DFT results

## L12 VRh3(111) deposited on hexagonal WS2(0001)
r²SCAN+rVV10 results
remark: this method failed a lab check: work of separation
separation work: 1.56 J m-2